Simulation summary

With DFT-HSE06, we obtain for interstitial iron (Fe_i) in wurtzite CdS (space group P6_3mc) (remark: a lower state may be missing; less sure for a partly filled d or f shell; this method missed its lab check) a (2+/+) double donor level above the valence band of 1.52 eV and a (2+/+) double donor level below the conduction band of 0.70 eV.
Calculations on interstitial magnesium (Mg_i) in 2H-AlN with r2SCAN with HSE06 band edges (remark: a lower state may be missing; a charge may not be stable; the host's gap may be too narrow) yield a (2+/0) transition level above the valence band of 5.06 eV and a (2+/0) transition level below the conduction band of 0.54 eV.
Calculations on interstitial chromium (Cr_i) in ordered In0.125Al0.875N (space group Cm) (chemically ordered alloy) with DFT-HSE06 (remark: a lower state may be missing; less sure for a partly filled d or f shell; the host's gap may be too narrow; this method missed its lab check) yield a (3+/2+) triple donor level above the valence band of 1.85 eV, a (3+/2+) triple donor level below the conduction band of 2.70 eV, a (2+/+) double donor level above the valence band of 2.80 eV and a (2+/+) double donor level below the conduction band of 1.75 eV.
With r2SCAN+rVV10, we obtain for substitutional Cr on the Zr site in freestanding 1T-ZrS2 monolayer (remark: depends on the cell's size; one charge is never the lowest in HSE06 (negative U); such values missed their lab check) a (+/0) donor level above the valence band of -0.02 eV, a (+/0) donor level below the conduction band of 1.55 eV and a position of the +1/0 defect transition level relative to E_vac of -6.82 eV.
With r2SCAN+rVV10 with HSE06 band edges, we obtain for Al on W's site in 2H-WSe2 (space group P63/mmc) (remark: the carriers may be the host's own; this method missed its lab check) a (0/−) acceptor level above the valence band of 0.56 eV, a (0/−) acceptor level below the conduction band of 0.94 eV, a (−/2−) double acceptor level above the valence band of 1.03 eV and a (−/2−) double acceptor level below the conduction band of 0.47 eV.
Calculations on interstitial ruthenium (Ru_i) in corundum (Al2O3) (spin state with total moment 1 μB for defect charge +3 and 0 μB for defect charge +2, metastable form of the defect at charge +2) with HISS (remark: this method missed its lab check) yield a (3+/2+) triple donor level above the valence band of 2.92 eV and a (3+/2+) triple donor level below the conduction band of 6.53 eV.
Calculations on interstitial Fe in amorphous SiO2 (lowest-energy site per supercell, averaged over supercells) with PBEsol on r2SCAN geometries (remark: not checked against measurements; a learned potential made the glass; inside a band) yield a (3+/2+) triple donor level above the valence band of -0.90 eV.
Calculations on gallium-site tantalum (TaGa) in beta-Ga2O3 (space group C2/m) (lowest formation energy configuration for each q) with DFT-r2SCAN (remark: one charge would lose its carrier to a band; not checked against measurements) yield a (2+/+) double donor level above the valence band of 3.05 eV, a pressure dependence of the (+2/+1) level above E_V, d(E_T − E_V)/dP of 6 meV/GPa and a d(E_C − E_T)/dp, +2/+1 level of 39 meV/GPa.
With DD-r2SCAN, we obtain for oxygen-site sulfur (SO) in monoclinic HfO2 (O site with 3 Hf ligands, mean bond length 2.08 Å, net spin moment 0 μB when the charge is +8 and 1 μB when it is +7) (remark: it has rearranged away from the named sites; the same atoms are lower as another defect; one charge is never the lowest (negative U); an unsure charge correction) a (8+/7+) transition level above the valence band of 1.78 eV and a (8+/7+) transition level below the conduction band of 4.80 eV.
Calculations on Bi on P's site in zinc-blende InP (space group F-43m) with DD-RSH-CAM (remark: spin-orbit coupling matters here, and is left out) yield a (+/0) donor level above the valence band of 0.17 eV and a (+/0) donor level below the conduction band of 1.28 eV.
With G₀W₀@r2SCAN + r2SCAN relaxation energies, we obtain for interstitial ruthenium (Ru_i) in cubic Y2O3 (space group Ia-3) (remark: a lower state may be missing; less sure for a partly filled d or f shell; an unsure finite-size correction; the host's gap may be too narrow; not converged with the cell's size; not checked against measurements) a (3+/2+) triple donor level above the valence band of 1.76 eV.
With G₀W₀@r2SCAN + r2SCAN relaxation energies, we obtain for interstitial Cu in cubic SrTiO3 (space group Pm-3m) (remark: a lower state may be missing; less sure for a partly filled d or f shell; the host's gap is unsure; not converged with the cell's size; not checked against measurements) a (3+/2+) triple donor level above the valence band of 0.93 eV and a (2+/+) double donor level above the valence band of 2.15 eV.
With DFT-HSE06, we obtain for Hf on Si's site next to a vacancy of O in alpha-quartz SiO2 (space group P3221) (net spin 0 μB at charge +2 and 1 μB at charge +1, in a metastable form at charge +1) (remark: it has rearranged away from the named sites; one charge is never the lowest (negative U); an unsure charge correction) a (2+/+) double donor level above the valence band of 4.62 eV and a (2+/+) double donor level below the conduction band of 3.21 eV.
With G₀W₀@r2SCAN + r2SCAN relaxation energies, we obtain for interstitial silver (Ag_i) in alpha-Si3N4 (space group P31c) (remark: a lower state may be missing; less sure for a partly filled d or f shell; a charge may not be stable; the host's gap may be too narrow; not converged with the cell's size; not checked against measurements) a (+/0) donor level above the valence band of 5.21 eV and a (0/−) acceptor level above the valence band of 5.26 eV.
With r2SCAN+rVV10 with spin–orbit coupling, we obtain for Sn interstitial impurity inside a free-standing octahedral (1T) SnS2 monolayer (remark: the same atoms are lower as another defect; such values missed their lab check) a (2+/+) double donor level above the valence band of 0.86 eV, a (2+/+) double donor level below the conduction band of 1.09 eV, a position of the +2/+1 defect transition level relative to E_vac of -6.25 eV, a (+/0) donor level above the valence band of 1.35 eV, a (+/0) donor level below the conduction band of 0.61 eV and a position of the +1/0 defect transition level relative to E_vac of -5.76 eV.
With DD-RSH-CAM, we obtain for lithium-site titanium (TiLi) in ferroelectric LiTaO3 (space group R3c) (remark: less sure for a partly filled d or f shell; a charge may not be stable; this method missed its lab check) a (+/0) donor level above the valence band of 5.97 eV, a (+/0) donor level below the conduction band of 0.65 eV, a (0/−) acceptor level above the valence band of 6.09 eV and a (0/−) acceptor level below the conduction band of 0.53 eV.